First-principles data

crystal, theory, result
Na2O(111) [Fm-3m]/CaMg2N2(0001) [P-3m1] stack, r2SCAN+rVV10, work of separation 0.449 J/m²; shortest distance across 1.99 Å; interface dipole -2.21 eV
P63/mmc VP(10-10) on Pmmn RuB2(100), r2SCAN+rVV10, work of separation 2.69 J/m²; shortest distance across 1.97 Å; contact potential -0.165 eV
PbI2(0001) [P6_3mc] [4H polytype]/CuBSe2(103) [I-42d] stack, r2SCAN+rVV10, work of separation 0.218 J/m²; shortest distance across 2.66 Å; interface dipole -0.469 eV
NiSi2(111) [Fm-3m]/DyH2(111) [Fm-3m] stack, r2SCAN+rVV10, work of separation 2.96 J/m²; shortest distance across 2.89 Å; contact potential 1.48 eV
SrF2(111) [Fm-3m]/Rb2PbCl6(111) [Fm-3m] stack, r2SCAN+rVV10, work of separation 0.357 J/m²; shortest distance across 2.64 Å; interface dipole 0.139 eV
SrF2(111) [Fm-3m]/Mg2NF(001) [I4_1/amd] stack, r2SCAN+rVV10, work of separation 0.570 J/m²; shortest distance across 1.96 Å; interface dipole -0.378 eV
Mo(110) [Im-3m]/Pd(110) [Fm-3m] stack, r2SCAN+rVV10, work of separation 4.80 J/m²; shortest distance across 2.53 Å; contact potential -0.230 eV
"P42/mnm MgF2(100) on F-43m GaN(100), fit 2", r2SCAN+rVV10, work of separation 1.94 J/m²; shortest distance across 1.93 Å; interface dipole -1.45 eV